clean W(110), Mo(CO)6 adsorbed on a full inhibitor layer of N,N-dimethylaniline (bound by PhNMe2 → C8H10N* + ½ H2; 2.0 per nm²), less one molecule per cell,, cell footprint 1.48 nm² / r2SCAN+rVV10 (remark: not checked against measurements; the adsorbed molecule has taken so much charge that it has all but reacted) / adsorption energy for molecular (undissociated) adsorption, negative if favourable -5.28 eV
non-crystalline Al2O3 with 7.2 surface OH groups per square nanometer, reaction [C2H3O2]* + Ru(tmm)(CO)3 → [C2H3O2]Ru(tmm)(CO)2* + CO (Ru(tmm)(CO)3 = tricarbonyl(trimethylenemethane)ruthenium) at a full inhibitor layer of acetic acid (bound by AcOH + OH* → C2H3O2* + H2O; 5.4 per nm²), less one molecule per cell,, in-plane cell area 1.11 nm², pressure of the gas 10 Pa / transition-state theory on rev-vdW-DF2//r2SCAN+rVV10 (remark: not checked against measurements; an unconfirmed saddle; one patch of a glass that a learned potential made; the reference layer relaxed to a lower form; the slab has a lower form; with estimated vibrations) / Arrhenius activation energy of the reaction from the adsorbed state at 250 °C 1.82 eV / log10(k/s⁻¹) from the adsorbed state at 250 °C -5.5 / log10 kr (reverse reaction, kr in s⁻¹) at 250 °C 6.2 / log10 of the reaction probability at 250 °C -19.5
4H-SiC (P63mc), vacancy of C next to a vacancy of Si, 4H polytype, charge 0, spin 1, on the hexagonal site of Si and the quasi-cubic site of C, about Cs symmetry, nucleus: C with 3 Si at 1.83 Å, with the most spin, mean of 3 alike / r2SCAN on HSE06 geometries (remark: the ground state is unsure; in a test radical the isotropic part was over 25% off the all-electron value) / carbon-13 contact hyperfine coupling 84.1 MHz / dipolar ¹³C hyperfine coupling constant T (A∥ = a_iso + 2T) 23.5 MHz
reaction of Si(NH2)3(OSiF3) with H2O in water to give Si(OH)(NH2)3 and SiF3(OH), 1 M undissociated species in pure water, implicit solvent only / ωB97M-V/SMD//B3LYP-D4 (remark: checked against only a few measurements) / reaction free energy at 25 °C 10.0 kJ/mol / electronic reaction energy 27.2 kJ/mol
reaction AlH3(N(CH3)3)(g) + 1/2 [RhCl3]2(g) → Rh(s) + AlCl3(g) + N(CH3)3(g) + 3/2 H2(g) / RPBE//rev-vdW-DF2 (remark: this method missed its lab check, putting depositions too far uphill) / ZPE-uncorrected reaction energy (electronic energies only) -4.69 eV / Gibbs free energy change at 200 °C for gaseous reactants and products each at 1 bar -5.88 eV / Gibbs free energy change at 300 °C for gaseous reactants and products each at 1 bar -6.11 eV / Gibbs free energy change at 400 °C for gaseous reactants and products each at 1 bar -6.34 eV
CO2 adsorbed on α-cristobalite SiO2(101) with 4.9 single silanols per nm², coverage 0.61 per nm², intact / HSE06-D3//r2SCAN+rVV10 (remark: the same calculation in r2SCAN+rVV10 missed its lab check) / adsorption energy, defined as E(adsorbate/surface) − E(surface) − E(free adsorbate) -0.30 eV
loss of one H atom from adsorbed CCH2CHC to the Ru(0001) surface, leaving CCHCHC* and H* / r2SCAN+rVV10//rev-vdW-DF2 (remark: the same calculation in rev-vdW-DF2 missed its lab check) / ETS − EIS, with the adsorbed reactant as initial state 0.34 eV
amorphous multicomponent oxide with In, Ga and Zn cations in a mole ratio of 2:2:1, O atom (of a hydroxyl; neighbours Ga at 2.02 Å (which has 5 O), Zn at 2.07 Å (4 O), In at 2.48 Å (6 O); H at 0.979 Å; 0.98 Å from the defect) at interstitial H (charge +1; as a hydroxyl; nearest metals Ga at 2.5 Å, Zn at 2.6 Å, In at 2.8 Å, In at 2.8 Å and In at 3.0 Å) / LAK with a full core hole on r2SCAN geometries (remark: such values missed their lab check; a learned potential made the glass) / O K-edge onset energy relative to that of the same atom in the defect-free cell 2.14 eV / shift of the intensity-weighted mean energy of the O K-edge absorption vs. the same atom with the defect absent 0.71 eV